The etch step *Ga + *OH + HF(g) + NH3(g) → *Ga-F + H2O(g) + NH3(g) (HF turning OH into H2O, with NH3 as the proton's relay, with its F going to Ga) on amorphous InGaZnO$_4$ with an OH coverage of 6.9 nm⁻² (periodic surface cell, 1.16 nm² in area) was studied in r2SCAN+rVV10 (remark: one patch of a glass that a learned potential made; the saddle covers only a later part of the step; the surface is metastable, as it has a lower form), where its Ga-F distance at the transition state (a bond that the reaction forms) equals 2.26 Å, its N-H distance at the transition state (a bond that the reaction forms) equals 1.02 Å, its O-H distance at the transition state (a bond that the reaction forms) equals 1.14 Å, its F-H distance at the transition state (a bond that the reaction breaks) equals 1.92 Å, its N-H distance at the transition state (a bond that the reaction breaks) equals 1.37 Å and its O-Ga distance at the transition state (a bond that the reaction breaks) equals 1.87 Å.

The etch step *Ga + *OH + HF(g) + H2O(g) → *Ga-F + H2O(g) + H2O(g) (HF turning OH into H2O, with H2O as the proton's relay) on GaN(10-10) with each topmost Ga capped by one OH and each topmost N by one H (simulation box with 0.99 nm² in-plane area) was studied in r2SCAN+rVV10, where its Ga-F distance at the transition state (a bond that the reaction forms) equals 2.57 Å, its O-H distance at the transition state (a bond that the reaction forms, shorter of two) equals 1.14 Å, its O-H distance at the transition state (a bond that the reaction forms, longer of two) equals 1.21 Å, its F-H distance at the transition state (a bond that the reaction breaks) equals 1.20 Å, its O-H distance at the transition state (a bond that the reaction breaks) equals 1.20 Å and its O-Ga distance at the transition state (a bond that the reaction breaks) equals 1.91 Å.